DFT results

We ran r2SCAN+rVV10 on the reaction O-Hf(NEtMe)3* + tBuOH → O-Hf(NEtMe)2(OtBu)* + HNEtMe (co-reactant's ligand exchange; following O-H* + Hf(NEtMe)4 → O-Hf(NEtMe)3* + HNEtMe; the grafted Hf is bonded to one O and one OH of the surface) on SiO₂(101) surface (α-cristobalite) bearing 4.9 OH/nm² as single silanols (in-plane supercell area 1.63 nm²) and found that its length of the new Hf-O bond in the product is 1.90 Å.

We ran r2SCAN+rVV10 on the reaction O-H* + Hf(NMe2)4 → O-Hf(NMe2)3* + HNMe2 (first ligand exchange) on amorphous HfO₂ surface bearing 6.7 OH groups per nm² (in-plane supercell area 1.19 nm²) (remark: one patch of a glass that a learned potential made) and found that its length of the new Hf-O bond in the product is 2.14 Å.